DFT results

At the r2SCAN level, rhombohedral HgZn3STe3 (space group #160) shows a softest optical mode frequency at q = 0 (negative if unstable) of 19.82 cm-1.
According to DSH, SrP2O6 (space group C2/m) has a calculated bandgap energy of 8.09 eV. As measured, SrP2O6 (amorphous) has an optical gap of 6.8 eV (metaphosphate glass, thin sample, edge at 180 nm, VUV transmission edge).
At the PBEsol level, tetragonal BeZn2S2Se (space group #119) shows a softest optical mode frequency at q = 0 (negative if unstable) of 72.43 cm-1, a ⟨ε∞⟩ of 6.251, a directionally averaged long-wavelength refractive index of 2.500 and a linear birefringence (e-ray index minus o-ray index) of 0.007.
According to HSE06, cubic Ba2ScVO6 (space group #225) has a formation energy of -3.08 eV per atom.
At the optPBE-vdW level, LaNi2PC (space group Cmcm) shows a volume of 14.6 Å³ per atom.
According to LDA, tetragonal In2GeS (space group #122) has a formation energy of -0.26 eV per atom.
At the r2SCAN level, tetragonal ZrAuAl2 (space group #123) shows an electron-phonon resistivity at 300 K of 15.5 micro-ohm cm.
According to HSEsol, rhombohedral AuPd2Sn2Sb (space group #166) has a calculated bandgap energy of 0.00 eV.
At the r²SCAN+D3(BJ) level, Ba5SrZrO8 (space group Immm) shows a volume of 20.1 Å³ per atom.
According to HSE06, tetragonal BeHg4Se5 (space group #82) has a calculated bandgap energy of 0.59 eV.
According to PBEsol, monoclinic CsNaGe2H6 (space group #6) (remark: doubtful: two programs disagree under PBEsol) has a softest optical mode frequency at q = 0 (negative if unstable) of 41.66 cm-1.
According to r2SCAN, CaIn2P2 (space group R-3m) (remark: without LO-TO splitting) has a highest phonon wavenumber at q = 0 (without LO–TO splitting) of 286 cm-1.
According to DD-PBE0, α-aluminum fluoride has a calculated bandgap energy of 14.52 eV. In experiments on it, the band gap is 11.0 eV (approximate value).
At the PET-OMat-S (machine-learned potential) level, AgCr4NiTe8 (space group F-43m) shows a bulk elastic modulus of 52 GPa.
At the HSE06 level, cubic MgPtIn (space group #216) shows a density of states N(E) averaged over approximately EF ± 0.4 eV of 0.374 states/eV per atom.
At the LDA level, monoclinic HgAl2Se2 (space group #12) shows a volume of 25.9 Å³ per atom.